Calculated properties

When KBa2Se2Cl in P3m1 is calculated with vdW-DF-cx, the magnetic moment is 0.00 μ_B/atom.